According to PET-OMAD-S (machine-learned potential), the (100) CsCdAs surface in #129 (11.5-Å-thick slab) has a surface energy of 0.4 J/m2.

According to r2SCAN+SOC, the (100) PtZn3 surface in #139 (3.7-Å-thick slab) (remark: doubtful: it includes the strain energy of another functional's geometry) has a surface energy of 1.2 J/m2.

According to PBEsol+SOC, the (110) VCrRuGa surface in #216 (4.2-Å-thick slab) (remark: doubtful) has a surface energy of 2.3 J/m2.

At the r2SCAN+SOC level, the (110) surface of Sc2NbZn in P4/mmm (8.7 Å film) shows a surface energy of 1.3 J/m2.

At the SCAN level, the (100) KSnH surface in #40 (14.0-Å-thick slab) (remark: doubtful: it includes the strain energy of another functional's geometry) shows a surface energy of 0.5 J/m2.

According to r2SCAN, the (100) Ba2YO3F surface in #129 (10.8-Å-thick slab) has a surface energy of 0.7 J/m2.

According to HSE06, the (100) BaAu4As2 surface in #12 (12.0-Å-thick slab) (remark: doubtful: it includes the strain energy of another functional's geometry) has a surface energy of 0.5 J/m2.

At the EAM (force field) level, the (001) Pd2Au2AgCu2 surface in #12 (5.9-Å-thick slab) shows a surface energy of 1.6 J/m2.